| Compound | System | Method | Lowest Wiberg bond order from Fe to the ligand's carboxyl O | Highest Wiberg bond order from Fe to the ligand's carboxyl O | Wiberg bond order from Fe to the ligand's amine N | Wiberg bond order from Fe to hydroxide |
|---|---|---|---|---|---|---|
| aqueous [Fe(C10H12N2O8)(OH)]²⁻ | distorted pentagonal bipyramidal, sextet, ligand bound by 2 amine N and 4 carboxyl O; ligand, in any protonation state: ethylenediaminetetraacetate | ωB97M-V/SMD//B3LYP-D4 with no outer waters | 0.19 | 0.29 | 0.16 | 0.49 |